TaNb₆Mo₂ in C2/m; r²SCAN; quadrupole coupling size (Mo): 0.635 MHz; highest NQR line (Mo): 0.179 MHz